Computed values

formula; space group; method; B0 [GPa]
SrCu3Ge2; C2/m; GGA-PBEsol; 80
Ga₂AlIn₃As₃Sb₃; P31m; SevenNet-l3i5 (machine-learned potential); 45
ordered Ga₀.₈Al₀.₂As; Cm; MACE-MPA-0 (machine-learned potential); 68
Sc₂NS; P6₃/mmc; PET-MAD-S 1.6 (machine-learned potential); 137
Zn₆Nb₂Ti; P6/mmm; PET-OMat-S (machine-learned potential); 118
Ni₅PdPt₄; P4/mmm; EAM (force field); 201
LuSc3CS3; Amm2; PET-OMAD-S (machine-learned potential); 108
Hf2IrPd; Cmcm; GGA-PBEsol; 181